Calculated properties

Calculations on an As atom occupying a Si lattice site (As_Si) (site 1 of 2) in orthorhombic IrNb2PdSi2 (Pmc21, No. 26) (site fraction 1/8) with r²SCAN yield a N(E) within ~0.4 eV of EF of 0.498 states/eV per atom.

Calculations on monoclinic AsGaNa (C2/m, No. 12) with GGA-PBEsol yield an E_form of -0.37 eV per atom.

With HSEsol, we obtain for a (100)-oriented tetragonal Br2Cl4Cs2Sn surface (I4/mmm, No. 139) (thickness t = 15.0 Å) a conduction band minimum below the vacuum level of 4.25 eV.

Calculations on orthorhombic Cd4PbS8Sn3 (Pmm2, No. 25) with SCAN+rVV10 (remark: doubtful: it includes the strain energy of another functional's geometry) yield an alloy formation enthalpy from the Pmm2 parent compounds Pb5Sn3S8 and Cd5Sn3S8 of 4.984 meV atom⁻¹.

With HSE12s+SOC, we obtain for a (010)-oriented monoclinic Al2AsB2N3 surface (Cm, No. 8) (thickness t = 5.3 Å) (remark: doubtful: this k-mesh is coarse for a metal) a conduction band minimum below the vacuum level of 3.54 eV.

Calculations on a neutral Te-on-Nb antisite in ZrNbTe4 (C2/m) (36-atom cell) with r2SCAN+D3(BJ) yield a mean outward displacement of first-shell atoms from the defect site of 0.113 Å and a maximum host-atom displacement of 0.329 Å.

Calculations on cubic NbO6Sr2Ta (Fm-3m, No. 225) with HSEsol yield a computed band gap Eg of 0.00 eV.

With rev-vdW-DF2, we obtain for the (100) surface of Pd8SnAs2 (P-1) (13.4 Å film) (remark: doubtful: it includes the strain energy of another functional's geometry) a surface energy of 1.35 J/m^2.